{"formula": "m-HfO2", "case": "barium at the hafnium position neighboring tungsten at the hafnium position (BaHf–WHf), charge +1, spin 1/2, about C1 symmetry, nucleus: Hf with 7 O at 2.00 to 2.79 Å, 2.79 Å from the atom with the most spin", "xc": "hybrid DFT (HSE06)", "remark": "a lower, rearranged state exists; the isotropic part lacks core polarization", "smallest-magnitude principal value of the ¹⁷⁷Hf hyperfine tensor [MHz]": -13.7, "¹⁷⁷Hf HFC principal value A_ii (second largest in magnitude) [MHz]": -14.6, "¹⁷⁷Hf principal hyperfine coupling constant (largest in magnitude) [MHz]": -14.9}